DFT results

* Y3CuZnAg (space group I4/mmm): r2SCAN+D3(BJ) (remark: doubtful: the k-mesh, or the interpolation on it, may be too coarse) mixing energy relative to Y3CuZn2 and Y3CuAg2 in the P4/mmm structure 8.571 meV atom⁻¹
* tetragonal AgZn3Cu2Y6 (space group I4mm): r2SCAN+D3(BJ) (remark: doubtful: the k-mesh, or the interpolation on it, may be too coarse) mixing energy relative to Y3CuZn2 and Y3CuAg2 in the P4/mmm structure 1.992 meV atom⁻¹